First-principles data

When the gas-phase reaction SnCl3(NiPr2) → SnCl3(NHiPr) + propene is calculated with transition-state theory on r2SCAN-D4//PBE0-D3(BJ) (remark: not checked against measurements), the log10 of the high-pressure rate constant in s⁻¹ (200 °C) is -12.7, the log10 of the high-pressure rate constant in s⁻¹ (300 °C) is -8.2 and the log10 of the high-pressure rate constant in s⁻¹ (400 °C) is -5.0.

We ran transition-state theory on ωB97M(2)//PBE0-D3(BJ) on the gas-phase reaction SiF3(NHiPr) → SiHF3 + HN=CMe2 (remark: not checked against measurements) and found that its log10 of the high-pressure rate constant in s⁻¹ (200 °C) is -19.8, its log10 of the high-pressure rate constant in s⁻¹ (300 °C) is -14.1 and its log10 of the high-pressure rate constant in s⁻¹ (400 °C) is -10.1.

We ran transition-state theory on r2SCAN-D4//PBE0-D3(BJ) on the gas-phase reaction GeMe3(NiPr2) → GeMe3(NHiPr) + propene (remark: not checked against measurements) and found that its log10 of the high-pressure rate constant in s⁻¹ (200 °C) is -15.1, its log10 of the high-pressure rate constant in s⁻¹ (300 °C) is -10.1 and its log10 of the high-pressure rate constant in s⁻¹ (400 °C) is -6.6.

We ran transition-state theory on ωB97M(2)//PBE0-D3(BJ) on the gas-phase reaction GaMe2(StBu) → GaMe2(SH) + Me2C=CH2 (remark: not checked against measurements) and found that its log10 of the high-pressure rate constant in s⁻¹ (200 °C) is -13.1, its log10 of the high-pressure rate constant in s⁻¹ (300 °C) is -8.2 and its log10 of the high-pressure rate constant in s⁻¹ (400 °C) is -4.8.